Calculated properties

rev-vdW-DF2 gives Al(C2H5)(CH3O)(ads) → Al(C2H5)(ads) + CH3O(ads) on Al3Ta(110) with Al termination (remark: the saddle has no imaginary mode on a rigid slab) a r(Al···O) of the scissile bond in the transition structure of 3.23 Å and a zero-point energy contribution to the forward activation barrier of -0.02 eV.
RPBE//rev-vdW-DF2 gives the reaction RhH(PF3)4(g) + SiH4(g) → RhSi(s) + 4 PF3(g) + 5/2 H2(g) (remark: this method missed its lab check, putting depositions too far uphill) an electronic energy change of the reaction, ΔE of -0.04 eV, a Gibbs free energy of reaction at 200 °C and 1 bar partial pressure of each gas of -3.37 eV, a Gibbs free energy of reaction at 300 °C and 1 bar partial pressure of each gas of -3.99 eV and a Gibbs free energy of reaction at 400 °C and 1 bar partial pressure of each gas of -4.61 eV.
r2SCAN+rVV10//rev-vdW-DF2 predicts that adsorbed CCH2CH2CCCHCHC on Ir(111) with preadsorbed O at 5.8 atoms/nm² (slab area 1.03 × 10⁻¹⁴ cm² per cell) (remark: the same calculation in rev-vdW-DF2 missed its lab check on clean surfaces; the layer rearranges into a higher form than its reference, and a lower one may exist) has a formation energy referenced to gas-phase CH4 and H2 of 9.12 eV and a coverage-induced change in adsorption energy from the clean surface (positive if weaker) of 1.62 eV.
RPBE//r2SCAN+rVV10 gives OH-bearing a-SiO2 + 2.8 HCl(ads)/nm² in a rearranged geometry (periodic surface cell, 1.45 nm² in area) (remark: a rebuilt layer, which a real surface needn't reach; one patch of a glass that a learned potential made) an E_vac(modified) − E_vac(unmodified), each relative to the potential deep in the slab of 0.71 eV.
ωB97M-V without VV10//ωB97X-D3(BJ) predicts that gaseous CF3CH2 (name: 2,2,2-trifluoroethyl radical) has a magnitude of the dipole moment of 2.26 D.
r2SCAN-D4//ωB97X-D3(BJ) gives the gas-phase dissociative electron attachment e⁻ + SnH3(NiPr2) → SnH3⁻ + NiPr2 (remark: not checked against measurements) a thermochemical reaction threshold ΔE(0 K) of 0.34 eV.
detailed balance with unit sticking on optB88-vdW//rev-vdW-DF2 predicts that HBr adsorbed on the Mo (110) facet (remark: the same calculation in rev-vdW-DF2 missed its lab check on binding energies) has a log10 k_des (s⁻¹) at 200 °C of 9.8, a log10 k_des (s⁻¹) at 300 °C of 10.6 and a log10 k_des (s⁻¹) at 400 °C of 11.2.
ωB97M-V//ωB97X-D3(BJ) predicts that the gas-phase dissociative ionization e⁻ + SnOI → SnI⁺ + O + 2 e⁻ (remark: not checked against measurements) has a thermochemical reaction threshold ΔE(0 K) of 10.36 eV.
PBEsol on rescaled r2SCAN geometries predicts that H_i in Ti2AlN [P63/mmc, hexagonal] (at 1 bar H2, assuming no compound formation) (remark: not checked against measurements) has a log₁₀ ceq (dissolved H atoms per host atom, T = 100 °C) of -2.4, a log₁₀ ceq (dissolved H atoms per host atom, T = 400 °C) of -3.0 and a log₁₀ ceq (dissolved H atoms per host atom, T = 800 °C) of -3.1.
r2SCAN+rVV10 predicts that the band of the antisymmetric Ru-N stretch of NH2 bonded to two Ru (one mode per cell) at the reacting site after the step NH3 → NH2* + H* (NH3 dissociates at a bond to H) on clean Ru(0001) (computational cell 1.0 nm² in area) (remark: such values missed their lab check in r2SCAN+rVV10; the product may have lower forms) has a harmonic frequency ω of 351 cm-1 and a harmonic frequency with H replaced by D of 325 cm-1.
transition-state theory with Eckart tunneling on PW6B95-D3(BJ)//ωB97X-D3(BJ) predicts that the ligand-exchange pathway from Si(CH3)4 + SiH2Cl2 to SiCl(CH3)3 + SiH2ClCH3 in the gas phase (remark: not checked against measurements) has a base-10 logarithm of the limiting high-pressure rate constant k∞ in cm³ molecule⁻¹ s⁻¹ at 100 °C of -45.0, a base-10 logarithm of the limiting high-pressure rate constant k∞ in cm³ molecule⁻¹ s⁻¹ at 200 °C of -38.6, a base-10 logarithm of the limiting high-pressure rate constant k∞ in cm³ molecule⁻¹ s⁻¹ at 300 °C of -34.4 and a base-10 logarithm of the limiting high-pressure rate constant k∞ in cm³ molecule⁻¹ s⁻¹ at 400 °C of -31.5.
HSE06 on r2SCAN+rVV10 geometries predicts that dysprosium-doped AlN, hexagonal BN-like polymorph with planarity enforced, 16.7% cation-site doping (stress-free, Al40Dy8N48 SQS supercell, one configuration) (remark: this method missed its lab check; 4f levels left out) has a theoretical energy gap (counting any defect levels) of 3.15 eV.